Calculated properties

trigonal Mg₃BiSb in P3m1 was studied in r²SCAN, where its density equals 4.96 g/cm³, its energy above competing phases equals 16 meV/atom and its cohesive energy equals 2.40 eV/atom.
orthorhombic La₃YI₂O₁₂Cl₂ in P2₁2₁2 (compare: mixture) was studied in PBEsol against the same mixture, where its energy in PBEsol above the mixture of its competing phases equals 17 meV per atom.